Compound, System, Functional, Remark, Co 2p3/2 binding energy shift relative to the substrate peak [eV]
adsorbate-free Co(0001), "surface Co atom (bonded to 9 Co, and to Mo of the adsorbate; level with the adsorbate-free surface's top heavy atom) beside reacted MoO2Cl2 (split into ClMoO2 (on Co) and Cl (on Co)), θ = 1.19 nm⁻²", RPBE ΔSCF on r²SCAN+rVV10 geometries, "its lab check passed, but had no case like this; other products may be lower; about the mean of a spin-split line", 0.11